Computed values

Q: What does r2SCAN give for tetragonal Sr2MnPd4Ge3 in P-4m2?
A: The states at the Fermi level is 0.44 per eV per atom.

Q: What does r2SCAN+rVV10 give for tetragonal LaAsTe in P4/nmm?
A: The states at the Fermi level is 0.28 per eV per atom.

Task: estimate the r2SCAN+rVV10 result for rhombohedral GeVTe3 in R-3.
Answer: states at the Fermi level 0.093 per eV per atom

Task: estimate the r2SCAN result for tetragonal Sc4NbRh5 in P4/mmm.
Answer: states at the Fermi level 0.59 per eV per atom

Q: What does r2SCAN give for orthorhombic Cu5AuAl2 in Pbam?
A: The states at the Fermi level is 0.29 per eV per atom.

Task: estimate the r2SCAN result for Nb5GaP2 in I4/mcm.
Answer: states at the Fermi level 0.49 per eV per atom

Task: estimate the r2SCAN result for tetragonal CaRu2C2 in I4/mmm.
Answer: states at the Fermi level 0.34 per eV per atom

Task: estimate the r2SCAN result for hexagonal LaMgNi8B2 in P6/mmm.
Answer: states at the Fermi level 0.27 per eV per atom

Task: estimate the r2SCAN result for triclinic YbBe2H6 in P-1.
Answer: states at the Fermi level 0.049 per eV per atom

Q: What does r2SCAN give for tetragonal yttrium disilicide?
A: The states at the Fermi level is 0.41 per eV per atom.

Task: estimate the r2SCAN result for PdBe4Al in F-43m.
Answer: states at the Fermi level 0.17 per eV per atom

Task: estimate the r2SCAN result for cubic TiTa3C4 in Pm-3m.
Answer: states at the Fermi level 0.29 per eV per atom

Task: estimate the r2SCAN result for orthorhombic Mg3Ag2Ga2 in Immm.
Answer: states at the Fermi level 0.28 per eV per atom

Q: What does r2SCAN+rVV10 give for tetragonal La2YCBi in P4/mmm?
A: The states at the Fermi level is 0.65 per eV per atom.

Q: What does r2SCAN give for monoclinic Sc4AsSeS2 in P2/m?
A: The states at the Fermi level is 0.46 per eV per atom.

Task: estimate the r2SCAN result for hexagonal Zr5Ge3O in P63/mcm.
Answer: states at the Fermi level 0.46 per eV per atom

Task: estimate the r2SCAN+rVV10 result for hexagonal InTa3Se6 in P63/mcm.
Answer: states at the Fermi level 0.49 per eV per atom

Q: What does r2SCAN give for Ho6Ni2Sn in Immm?
A: The states at the Fermi level is 0.80 per eV per atom.

Q: What does r2SCAN+rVV10 give for tetragonal La5MgTe8 in I-4?
A: The states at the Fermi level is 0.49 per eV per atom.

Q: What does r2SCAN give for orthorhombic Sc3Cu2Ga9 in Immm?
A: The states at the Fermi level is 0.38 per eV per atom.

Task: estimate the r2SCAN result for La2Ru2Al in Cmce.
Answer: states at the Fermi level 0.58 per eV per atom

Q: What does r2SCAN give for orthorhombic V2B3 in Cmcm?
A: The states at the Fermi level is 0.39 per eV per atom.

Task: estimate the r2SCAN result for ScMnSb2 in P4/nmm.
Answer: states at the Fermi level 0.24 per eV per atom

Q: What does r2SCAN give for tetragonal ScGa in P4/mmm?
A: The states at the Fermi level is 0.53 per eV per atom.